Calculations on tetragonal Ta₅Ge₃(110) on top of tetragonal HfO₂(100) with r2SCAN+rVV10 with HSE06 band edges (remark: this method failed a lab check: a barrier's change between two metals on one substrate) yield an electron barrier of 2.02 eV and a hole barrier of 4.28 eV.
Calculations on tetragonal NbPd₃(001) on top of cubic GaAs(110) with r2SCAN+rVV10 with HSE06 band edges (remark: this method failed a lab check: a barrier's change between two metals on one substrate) yield an electron barrier of 0.45 eV and a hole barrier of 0.86 eV.
With r2SCAN with HSE06 band edges, we obtain for NbS on AlGaN2(000-1) (remark: this method failed its lab check) an electron barrier of 1.97 eV and a hole barrier of 2.21 eV.
Calculations on bcc Ra(100) on top of SiO₂(001) (P4₁2₁2) with r2SCAN+rVV10 with HSE06 band edges (remark: this method failed a lab check: a barrier's change between two metals on one substrate) yield an electron barrier of 1.17 eV and a hole barrier of 6.39 eV.
Calculations on tetragonal MoO₂(100) on top of rhombohedral PrAlO₃(10-14) with r2SCAN+rVV10 with HSE06 band edges (remark: this method failed a lab check: a barrier's change between two metals on one substrate; 4f levels left out) yield an electron barrier of 2.06 eV and a hole barrier of 3.39 eV.
Calculations on Pt(111) on TiO2-ended BaTiO3(001) (cubic perovskite structure) with r2SCAN+rVV10 with HSE06 band edges yield an electron barrier of 0.62 eV.
With r2SCAN+rVV10 with HSE06 band edges, we obtain for Pb(111) on top of NaF(001) an electron barrier of 3.83 eV.
With r2SCAN+rVV10 with HSE06 band edges, we obtain for Pm-3m FeCo(110) on Pnma Sb2Se3(100) (remark: this method failed a lab check: a barrier's change between two metals on one substrate) an electron barrier of 0.61 eV and a hole barrier of 0.74 eV.
Calculations on L12 ScRh₃(100) on top of tetragonal PrSF(001) with r2SCAN+rVV10 with HSE06 band edges (remark: this method failed a lab check: a barrier's change between two metals on one substrate; 4f levels left out) yield an electron barrier of -0.11 eV and a hole barrier of 2.19 eV.
Calculations on cubic Ca(111) on top of cubic Lu₂O₃(110) with r2SCAN+rVV10 with HSE06 band edges (remark: this method failed a lab check: a barrier's change between two metals on one substrate) yield an electron barrier of 0.79 eV and a hole barrier of 4.93 eV.
With r2SCAN+rVV10 with HSE06 band edges, we obtain for tetragonal NbAs(101) on top of rhombohedral TiNb₃O₆(10-11) (remark: this method failed a lab check: a barrier's change between two metals on one substrate) an electron barrier of 0.60 eV and a hole barrier of 0.75 eV.
With r2SCAN with hybrid band edges, we obtain for amorphous Nb0.6Be0.4O1.63N0.18 on GaN (remark: a learned potential made the glass; this method failed a lab check: barrier for electrons) an electron barrier of 0.802 eV.